Calculated properties

When interstitial He at the double Shockley stacking fault (6,2) on (0001) in SiC (P63mc) (4H polytype, Zhdanov numbers counted towards the Si face, charge 0, relative to its lowest site in the bulk) is calculated with r²SCAN (VASP) (remark: not checked against measurements), the site energy (0.3 Å from the fault's middle towards the anion face, beside 4 Si) is 0.569 eV, the site energy (0.3 Å from the fault's middle towards the cation face, beside 4 C) is 1.095 eV, the site energy (4.7 Å from the fault's middle towards the cation face, beside 4 Si) is 0.576 eV and the site energy (14.8 Å from the fault's middle towards the cation face, beside 4 Si) is 0.595 eV. We ran r²SCAN (VASP) on the Hf-on-Ge substitutional defect at the (0001)-plane I3 (T2) SF in germanium (No. 194) (net charge 0, measured from its energy on the bulk site) (remark: not checked against measurements) and found that its site energy (1.2 Å from the fault's middle, in hexagonal stacking) is 0.103 eV, its site energy (2.1 Å from the fault's middle, in cubic stacking) is 0.148 eV, its site energy (4.5 Å from the fault's middle, in cubic stacking) is 0.146 eV, its site energy (5.3 Å from the fault's middle, in hexagonal stacking) is 0.088 eV and its site energy (11.1 Å from the fault's middle, in hexagonal stacking) is -0.001 eV.